DFT results

| crystal | case | method | remark | Mo 3d5/2 core-level shift with respect to Mo bound to 6 F atoms in gaseous MoF₆ [eV] |
|---|---|---|---|---|
| bare InP(110) | Mo atom (bonded to 6 F, and to P of the surface) of intact adsorbed MoF6, coverage 0.68 per nm² | HSE06 ΔSCF on r2SCAN+rVV10 geometries | not checked against measurements; less sure, as electrons probably drifted into a level that the hole pulls down; less sure for a transition metal in a compound | -6.05 |